First-principles data

Compound  Symmetry  Case  Theory  Remark  Result
CH2C(C)CH2(a) → CH2CC(a) + CH2(a) at the Al-terminated Al3Ta(110) surface  -  -  optB88-vdW//rev-vdW-DF2  the same calculation in rev-vdW-DF2 missed its lab check  E_a from the adsorbed reactant 1.48 eV
bare Ru(0001) surface  -  reaction WCl5 → WCl4* + Cl* (dissociative adsorption), slab model with a 1.01 nm² lateral cell  r2SCAN+rVV10  other bonds change too  ΔE_ZPE of the product state, referenced to the separated reactants 0.02 eV
gas-phase reaction Ru(hfac)2(CO)2 → Ru(hfac)2(CO) + CO  -  hfac: hexafluoroacetylacetonato  PBE0-D3(BJ)  this method missed its lab check  BDE at 298 K 178.7 kJ/mol; ΔS of reaction at T = 298 K and p = 1 bar 154 J/(mol K)
one Sr atom on a perfect InSe monolayer without a substrate  -  transition-state structure for through-plane migration across the sheet  r2SCAN+rVV10  -  d_⊥ from the sheet mid-plane 0.18 Å; Bader partial charge of strontium 1.39 e; Hirshfeld spin moment of Sr 0.00 μB; total magnetisation 0 μB; distance of closest approach between Sr and In atoms 3.07 Å; distance of closest approach between Sr and Se atoms 3.12 Å
amorphous Si2N2O  -  reaction Si-N + H2O → Si-OH + H-N of one molecule with one Si-N bond, at one 1.87 Å bond picked for a low product, with the attacked Si bonded to 1 O and 3 N, and the leaving N to 3 Si at angles of 89° and 153° to the bond, before the molecule comes  r2SCAN+rVV10  a learned potential made the glass  Bader charge on the attacked Si atom 3.10 e; Bader effective charge of the departing N atom -2.27 e
the gas-phase dissociative ionization e⁻ + ScF2 → ScF⁺ + F + 2 e⁻  -  -  ωB97M-V//ωB97X-D3(BJ)  not checked against measurements; unsure, as CCSD(T) disagrees  thermodynamic threshold (T = 0 K) 12.83 eV
Ca and Zr co-doped wurtzite GaN (8.33% and 8.33% of cation sites, respectively)  -  (0001) film, equibiaxial strain +2%, one SQS realization, cell contents Ga40Ca4Zr4N48  r2SCAN+rVV10  the same calculation in HSE06 missed its lab check  theoretical energy gap (counting any defect levels) 1.90 eV
the Σ83 (119)[1-10] symmetric tilt grain boundary in diamond-cubic Ge  -  -  r2SCAN  a lower structure may exist; may depend on the cell's size  minimum Ge-Ge separation 2.38 Å
biaxially strained (−3.0%) clean Si(001)-(2×1)  -  reaction Sn (adatom) + Si (top layer) → Sn (top layer) + Si (adatom) (an adatom's exchange into the top layer), slab model with a 2.22 nm² lateral cell  RPBE//r2SCAN+rVV10  not checked against measurements  forward reaction barrier, E_a,fwd 1.51 eV; reverse activation energy 0.85 eV
reaction of adsorbed N(CH3)2 with adsorbed HCOOH to form adsorbed HN(CH3)2 and HCOO on Mo(111)  -  -  harmonic transition-state theory on rev-vdW-DF2  this method missed its lab check on barriers  log10 of the forward rate constant in s⁻¹ at 200 °C, per site at unit coverages 9.0; log10 of the forward rate constant in s⁻¹ at 300 °C, per site at unit coverages 9.6; log10 of the forward rate constant in s⁻¹ at 400 °C, per site at unit coverages 10.0; log10 of the reverse rate constant in s⁻¹ at 300 °C, per site at unit coverages 6.0
[Hf(HPO4)(OH)2(H2O)3] in aqueous solution  -  pentagonal bipyramidal, singlet, ligand bound by 2 phosphoryl O, protonated at phosphoryl O; ligand, in any protonation state: phosphate  B3LYP-D4/C-PCM with no outer waters  -  maximum harmonic frequency ω_max 3839 cm⁻¹
SiO2 cluster model Si(OH)3-OSiH3 at the first transition state of its H2SO4-facilitated Si–O hydrolysis in water  -  3 further explicit waters, etchant at 1 mol/L, its parts already together, associative path; at this point: Si-O forms and H transfer  ωB97M-V/SMD//B3LYP-D4  -  Wiberg index of the scissile Si–O bond to the leaving group 0.47; IAO-derived charge of the silicon center 1.89 e; IAO charge on the leaving O -0.90 e; Wiberg index of the developing Si···O bond 0.37
hexagonal Ta5N6  P63/mcm, #193  -  rev-vdW-DF2  not checked against measurements  Gibbs free energy of formation at 200 °C from solid Ta and N2 gas at 1 bar (harmonic approximation) -1.020 eV/atom; Gibbs free energy of formation at 300 °C from solid Ta and N2 gas at 1 bar (harmonic approximation) -0.967 eV/atom; Gibbs free energy of formation at 400 °C from solid Ta and N2 gas at 1 bar (harmonic approximation) -0.915 eV/atom
interstitial O in amorphous InGaZnO4  -  at a site where it rests at charge 0 as a peroxide ion, with O bonded to Zn at 1.94 Å, In at 2.19 Å, and O bonded to In at 2.16 Å, In at 2.20 Å, In at 2.30 Å  HSE06  a learned potential made the glass; not checked against measurements, and a related check on crystals missed; one site in one model  trap level E_t − E_v (0/−2) 1.85 eV
α-cristobalite SiO2(101) with 4.9 Si-H per nm²  -  reaction BuSH → SBu* + H* (by S-H scission, opening one of the surface's Si-O bonds; BuSH = butanethiol), 1.63 nm² cell  rev-vdW-DF2//r2SCAN+rVV10  r2SCAN+rVV10 missed its lab check on barriers  activation barrier from the adsorbed state 1.64 eV; transition-state energy relative to the separated reactants 1.27 eV
acid attack by aqueous H3O⁺ that hydrolyzes the Si-O bond of the Si oxynitride model cluster Si(NH2)(OH)2-OSiH3  -  microsolvated by 3 extra waters, 1 mol/L etchant, associative route  ωB97M-V/C-PCM//B3LYP-D4  this method missed its lab check; probably overstates the barrier, as another protonated group would leave first  ΔG‡(25 °C, largest rise from reactants or any earlier minimum) 31.3 kJ/mol; log10 of the per-bond transition state theory rate in s⁻¹ at 25 °C in 1 M etchant 7.3
molecular O2 interstitial defect in amorphous InZnO (In/Zn = 1/3)  -  adjacent to a void, where the charge 0 state is a triplet O2 molecule with no metal bound to either O  HSE06 (relaxed in HSE06)  a learned potential made the glass; not checked against measurements, and a related check on crystals missed; one site in one model  trap depth E_c − E_t (0/−2) 0.35 eV; trap depth E_c − E_t (0/−1) 0.30 eV; trap depth E_c − E_t (−1/−2) 0.40 eV
amorphous In-Ga-Zn oxide (In:Ga:Zn = 1:2:1)  -  O atom (bonded to 3 Ga at 1.85 to 1.91 Å), defect-free, quenched sample 1  r2SCAN with semicore states  such values missed their lab check; a learned potential made the glass  NQCC C_Q for ¹⁷O 4.44 MHz
a-InGaZnO (In:Ga:Zn = 2:2:1)  -  O atom (bonded to 3 Ga; 3.52 Å from the defect) at interstitial H (charge -1; as a hydroxyl; nearest metals Ga at 2.3 Å, In at 2.5 Å, In at 2.7 Å, In at 2.9 Å and Zn at 3.2 Å)  LAK on r2SCAN geometries  such values missed their lab check; a learned potential made the glass; metals trap two of the electrons, and in HSE06 such forms are almost never as stable as charge +1  NQCC C_Q for ¹⁷O 5.29 MHz
near-interface O vacancy with N incorporated in an amorphous Al2O3/bixbyite In2O3(001) stack  -  distance from interface 1 into the amorphous Al2O3: 0.1 Å  r2SCAN  one site in one model; a nearby site is lower; a lower state of another sort isn't counted; a lower structure may be missing; not checked against measurements  binding energy with respect to free atomic nitrogen for a Fermi level at the conduction-band edge of bixbyite-type In2O3 (positive means favourable) 3.87 eV
rocksalt titanium mononitride  Fm-3m, #225  F diffusing interstitially, path: the lowest for long-range travel  RPBE  not checked against measurements  diffusion barrier 0.94 eV; migration volume ΔV_m = ∂E_m/∂P 2.3 Å^3; rate of change of the diffusion barrier with equibiaxial tensile strain in the (001) plane, lowest value over orientations -344 meV/%; strain derivative of the migration barrier for biaxial strain in the (001) plane (tensile positive), maximum over orientations 86 meV/%; min. dE_m/dε over orientations (uniaxial stress ∥ [100], tensile ε > 0) -140 meV/%; upper limit over orientations of the slope of hopping barrier versus tensile strain, uniaxial loading along [100] 211 meV/%
gas-phase reaction SnBr4 + H2S → SnBr3(SH) + HBr  -  -  transition-state theory on PBE0-D3(BJ)  not checked against measurements; the barrier from the reactants' complex may be much higher  log10 of the effective first-order rate constant in s⁻¹ for 100 Pa of coreactant at 200 °C -4.4; log10 of the effective first-order rate constant in s⁻¹ for 100 Pa of coreactant at 300 °C -3.0; log10 of the effective first-order rate constant in s⁻¹ for 100 Pa of coreactant at 400 °C -2.1
the reaction SiBrCl3* → SiBrCl2* + Cl* on Si-terminated C49-TiSi2(021) (axes a < c < b)  -  -  harmonic transition-state theory on RPBE//rev-vdW-DF2  -  log10 of the reverse rate constant in s⁻¹ at 300 °C, per site at unit coverages -1.5; log10 γ at 300 °C, γ = reaction probability per gas-surface collision -14.9
monoclinic HfO2  P21/c  Si on Hf's site next to interstitial O, charge -1, spin 1/2, about C1 symmetry, nucleus: O with 1 Si at 1.63 Å and 1 Hf at 2.23 Å, part of the defect, 1.98 Å from the atom with the most spin  DD-PBE0 on HSE06 geometries  this charge is never the stable one  isotropic ¹⁷O hyperfine constant A_iso -88.4 MHz; anisotropic ¹⁷O hyperfine coupling constant b (A∥ = a + 2b) -78.6 MHz; oxygen-17 quadrupole coupling constant (QCC) -6.46 MHz; net unpaired spin inside the atomic Voronoi polyhedron 0.462 electrons
H–Si(111) (one Si–H bond per surface Si)  -  band of the rock of CH3 bonded to C (mixed with the C-C stretch of CH3 bonded to C; rock of CH3 bonded to N; the lower in wavenumber of 2 such; 3 modes per cell) at the reacting site after the step Si-H* + Hf(NEtMe)4 → Si-Hf(NEtMe)3* + HNEtMe, computational cell 1.2 nm² in area  r2SCAN+rVV10  not checked against measurements; this method's intensities are noisy on Si and Ge, and weak ones by twofold or more; the product may have lower forms  out-of-plane IR intensity per cell 4.1 km/mol
SiBrI2 bound to the silicon-terminated (10-11) face of hexagonal-phase MoSi2  -  -  rev-vdW-DF2  this method missed its lab check; the surface itself rearranges  reaction energy of formation from gaseous HBr, SiH4, HI and H2 -3.40 eV
a-InGaZnO (In:Ga:Zn = 4:2:3)  -  In atom (bonded to 5 O; 3.05 Å from the defect) at an O vacancy holding two H (charge +2; as one H on metal and a hydroxyl; the missing O was bonded to 3 In; nearest metals In at 2.1 Å, In at 2.5 Å, Zn at 2.8 Å, In at 2.9 Å and Zn at 3.4 Å)  HSE06 on r2SCAN geometries  such values missed their lab check, which had only other elements; a learned potential made the glass  indium-115 quadrupolar coupling C_Q 333 MHz
cubic scandium trialuminide (Al3Sc)  Pm-3m, #221  V_Sc–N complex, N neighboring 4 Al and 1 Sc, vacancy creation included, reference states: N2(g) for added N, elemental scandium for removed Sc  r2SCAN+rVV10 on rescaled r2SCAN geometries  not checked against measurements  solution energy without ZPE correction 1.51 eV; ZPE-corrected solution energy (ZPE from r2SCAN) 1.53 eV
gas-phase reaction InMe2(dmp) + NH3 → InMe(NH2)(dmp) + CH4  -  dmp: 3-dimethylaminopropyl  transition-state theory on ωB97M-V//PBE0-D3(BJ)  not checked against measurements; the barrier from the reactants' complex may be much higher  log10 of the effective first-order rate constant in s⁻¹ for 100 Pa of coreactant at 200 °C -8.8; log10 of the effective first-order rate constant in s⁻¹ for 100 Pa of coreactant at 300 °C -6.9; log10 of the effective first-order rate constant in s⁻¹ for 100 Pa of coreactant at 400 °C -5.5
aqueous-phase oxidation of Si(OH)3-SiH3 (a model cluster for silicon) by HO2⁻ at the Si-Si bond  -  1 further explicit water, etchant at 1 mol/L, multistep oxidation  LC-ωPBE-D3(BJ)/SMD//B3LYP-D4  this method missed its lab check; the change with temperature is unreliable; with so few waters the separated reactants lie too high, so the etchant seems too reactive  log10 of the per-bond transition state theory rate in s⁻¹ at 80 °C in 1 M etchant 5.2
gallium(III) nitride (GaN)  P63mc, #186  ordered alloy with beryllium at a site fraction x = 1/8 on the gallium sublattice, wurtzite, charge-neutral Ga7BeN8 supercell, space group P3m1, uniaxial tension along [0001], other stress components relaxed  r2SCAN  -  lateral strain ε_lat normal to the plane containing the load axis and [2-1-10] at 9.7% longitudinal tensile strain -1.4 %; lateral strain ε_lat normal to the plane containing the load axis and [2-1-10] at 10% longitudinal tensile strain -1.1 %; lateral strain ε_lat normal to the plane containing the load axis and [2-1-10] at 12.5% longitudinal tensile strain -1.1 %
gaseous Zr(OEt)4  -  name: tetraethoxozirconium  r2SCAN-D4//ωB97X-D3(BJ)  not checked against measurements; the ion is at best metastable  adiabatic electron affinity -0.31 eV; anion vertical electron detachment energy (VEDE) 1.04 eV